cobalt monosilicide (R-3m, rhombohedral) was studied in MS2, where its net spin moment equals 0.47 μB/atom.